| Compound | Symmetry | Case | Method | Remark | Result |
|---|---|---|---|---|---|
| Sc3Ni4Zn2 | C2/m | on the lattice of Sc3Pd4Zn2 | HISS+SOC | - | DOS within ~0.2 eV of EF 0.421 states/eV per atom |
| BaSrFe2O6 | P4/mmm, #123 | spins parallel | HSE06 hybrid DFT | - | magnetization M 0.80 μB/atom |
| CrMoRu6 | P-6m2, #187 | +3% uniaxial strain along [11-20] | r2SCAN meta-GGA | - | DOS within ~0.2 eV of EF 1.055 states/eV per atom; total energy per atom referenced to zero strain 14.63 meV/atom; uniaxial stress (tension positive) 10.89 GPa |
| Ba4NiAgO8 | Cmmm, #65 | - | DFT (PBEsol) | - | DOS within ~0.4 eV of EF 0.750 states/eV per atom; spin polarization near EF -19.30 %; maximum atom-resolved spin moment 0.286 μB |
| BaSrIrMg | R3m, #160 | -1.2% biaxial strain in the (0001) plane | vdW-DF2 | - | DOS within ~0.2 eV of EF 0.722 states/eV per atom |
| Be3HgS4 | P-43m, #215 | - | SevenNet-0 (machine-learned potential) | without LO-TO splitting | top zone-centre optical mode 515 1/cm |
| TiNbMo5 | Fmm2, #42 | +1% uniaxial strain along [010] | r2SCAN meta-GGA | - | maximum first-shell bond length around titanium 3.305 Å; average Poisson strain -0.315 % |
| MgHg2Se3 | P-3m1, #164 | - | PBEsol+D3(BJ) | doubtful: it includes the strain energy of another functional's geometry | heat of formation -0.45 eV/atom |